formula, space group, theory, result
RbLi3Np2S6, C2/m, r2SCAN+rVV10 shifted to the HSE06 gap, RI (long-wavelength limit) 2.25; ε_inf 5.07; real part of the complex refractive index at 589 nm 2.51; Δn (long-wavelength limit) 0.215; Δn at 589 nm 0.507; direct-transition absorption onset at α = 1 × 10⁴ cm⁻¹ 2.18 eV
NaCu3F7, C2/c, r2SCAN shifted to the HSE06 gap, "direct-transition absorption onset at α = 1 × 10⁴ cm⁻¹ 4.89 eV; calculated absorption threshold measured from the band-gap energy 0.08 eV; direct-transition absorption onset at α = 10 × 10⁴ cm⁻¹ 5.05 eV; α_direct at λ = 589 nm 0.00 per μm; ideal solar cell efficiency η (thickness L = 0.5 μm, direct absorption) 0.0 %"
Rb2AuNpO6, I4/mmm, r2SCAN shifted to the HSE06 gap, "calculated absorption threshold measured from the band-gap energy 0.76 eV; direct-transition absorption onset at α = 10 × 10⁴ cm⁻¹ 3.04 eV; α_direct at λ = 589 nm 0.00 per μm; ideal solar cell efficiency η (thickness L = 0.5 μm, direct absorption) 4.3 %"
Ga2ThCl6, P21/c, r2SCAN+rVV10, formation energy -1.73 eV atom⁻¹